Compound	Space group	System	Theory	Remark	Theoretical band gap Eg [eV]	measured
Ge2ZrTiO6	I4mm	-	HSE06	-	2.48	-
monoclinic ZrTi2GeO8	P2, #3	uniaxial [010] strain of +1.5%	HSE06	-	4.22	-
tetragonal FeMn3Zn4 intermetallic	P4/mmm, #123	(001) in-plane biaxial strain of +2%	PBE	-	0.00	-
trigonal Ge2SbInS5	P3m1, #156	-	HSE06	doubtful: the gap is so narrow that the bands may be crossed or inverted	0.14	-
tetragonal titanium dioxide (TiO2)	P42/nmc, #137	-	HSE06	-	3.91	TiO2 (phase not stated): band gap 3.2 eV (bulk)
α-Bi2SeO5	-	(100) biaxial strain, ε∥ = -4.5%, ε⊥ = 0	r2SCAN+D4	-	2.93	-
tetragonal AgI	P4/nmm	+3% biaxial strain in the (001) plane	r2SCAN0	-	3.23	unstrained AgI (cubic): band gap 2.8 eV
monoclinic silver zinc gallium oxide (AgZn2GaO4)	P2/m, #10	4 GPa	LDA	-	0.76	-
tetragonal hafnium zirconium titanium sulfide (Hf2ZrTiS8)	P-42m, #111	-	GW (G₀W₀@PBEsol)	-	1.20	-
Ga2BAs3	Imm2	-3% biaxial strain in the (010) plane	PBE	-	0.19	-
orthorhombic lithium indium hafnium oxide (LiInHf2O6)	Pmm2, #25	12 GPa	HSE06@PBE	-	2.73	-
Ti2GeO6	C222	-	PBE	-	3.66	-